Simulation summary

## 1T-niobium(IV) selenide (space group No. 164), +1.5% uniaxial strain along [1-100]
HSE06+D3(BJ) results
lowest optical phonon at the zone centre (negative if imaginary): 158.7 cm⁻¹

## Ca3SiS (space group Imma)
MACE-MPA-0 (machine-learned potential) results
volume: 28.4 Å³ per atom

## ZnNbF₆ (space group No. 149)
r²SCAN results
formation energy: -2.92 eV per atom

## cubic BZO (space group No. 221), +1.5% shear strain between [110] and [001]
r²SCAN results
mean distance to the nearest neighbour: 2.274 Å
shortest distance from Zr to its first shell of neighbours: 2.103 Å
longest distance from Zr to its first shell of neighbours: 2.103 Å

## Sr₂MgSe₃ (space group No. 71)
PET-MAD-S 1.6 (machine-learned potential) results
bulk modulus: 50 GPa

## wolframite-type scandium orthoniobate, +2% uniaxial strain along [001], other dimensions held
GGA-PBEsol results
remark: without LO-TO splitting
highest zone-center phonon frequency: 792 cm⁻¹

## ScNb₂Mn₃ (space group No. 123), at 8 GPa
HSE06 results
computed band gap: 0.00 eV

## NbRuMo₄ (space group No. 156)
r2SCAN+SOC results
density of states within about 0.2 eV of the Fermi level: 0.743 states/eV per atom

## CaRhCoP₂ (space group No. 119), +3% shear strain between [110] and [001]
PBEsol+DMFT results
computed band gap: 0.00 eV

## trirutile zinc tantalate, +3% uniaxial strain along [001], other dimensions held
GGA-PBEsol results
static dielectric constant: 53.3
experiment: unstrained ZnTa2O6 (Pbcn): static permittivity = 37.6 (ceramic, microwave frequency)

## B₄AsP₃ (space group No. 8)
HISS results
computed band gap: 1.96 eV

## Fr₂LuAgBr₆ (space group No. 225)
r2SCAN+D3(BJ)-ATM results
volume: 34.7 Å³ per atom

## VSi2 (space group Fddd), -1% biaxial strain in the (100) plane
r²SCAN results
density of states within about 0.2 eV of the Fermi level: 0.434 states/eV per atom
energy relative to the unstrained cell: 3.606 meV/atom
mean in-plane stress, positive in tension: -4.730 GPa

## Fr₆Te₂SeS (space group No. 143)
GGA-PBEsol results
longitudinal speed of sound in a polycrystal: 1.899 km/s
transverse speed of sound in a polycrystal: 1.006 km/s
elastic Debye temperature: 92.57 K

## MgY₂Ag (space group No. 123)
MACE-MPA-0 (machine-learned potential) results
remark: without LO-TO splitting
highest zone-center phonon frequency: 210 cm⁻¹

## CdPb₂S₃ (space group No. 71)
HSE06 results
computed band gap: 1.18 eV

## MgCd2Zn4O7 (space group Cm), +1% biaxial strain in the (001) plane
PBE0 results
volume: 10.8 Å³ per atom

## BaAg₂ZnSn (space group No. 44)
r²SCAN results
formation energy: -0.32 eV per atom

## Ag2B (space group P63/mmc)
GGA-PBEsol results
lowest optical phonon at the zone centre (negative if imaginary): 58.56 cm⁻¹

## BaTiF6 (space group Cmme)
HSE06 results
computed band gap: 6.18 eV

## Cs2Ge2O3 (space group R-3m)
r2SCAN0 results
volume: 23.3 Å³ per atom

## Mg₆SeSTe₄ (space group No. 12)
rVV10 results
remark: doubtful: it includes the strain energy of another functional's geometry
formation energy: -0.94 eV per atom

## MgCdS₂ (space group No. 8)
GGA-PBEsol results
static dielectric constant: 8.0

## Mo₂SiC (space group No. 44)
GGA-PBEsol results
bulk modulus: 292 GPa

## Hf₃GeO₈ (space group No. 215)
r²SCAN results
lattice constant a: 5.018 Å
density: 9.673 g/cm³
mean distance to the nearest neighbour: 1.951 Å

## SnSi₄C₃Ge₂ (space group No. 8)
r²SCAN results
density of states within about 0.2 eV of the Fermi level: 0.089 states/eV per atom

## SbAsN₆ (space group No. 146)
r²SCAN results
remark: without LO-TO splitting
highest zone-center phonon frequency: 891 cm⁻¹

## VMnIrPt (space group No. 47)
GGA-PBEsol results
remark: doubtful; without LO-TO splitting
highest zone-center phonon frequency: 245 cm⁻¹

## elemental gallium (Ga) (space group No. 166)
vdW-DF3-opt2 results
density of states within about 0.4 eV of the Fermi level: 0.313 states/eV per atom

## Zn₅AuCu₂ (space group No. 139)
MACE-MPA-0 (machine-learned potential) results
shear modulus (Hill average): 32.50 GPa
Young's modulus (Hill average): 88.02 GPa
elastic constant C11: 153.5 GPa
elastic constant C12: 61.10 GPa
elastic constant C13: 88.70 GPa
elastic constant C33: 122.5 GPa

## BaBeSbH (space group No. 156), on the lattice of SrBeSbH
GGA-PBEsol results
remark: without LO-TO splitting
highest zone-center phonon frequency: 1514 cm⁻¹

## MgCdSSe (space group P4/mmm)
LDA results
formation energy: -0.95 eV per atom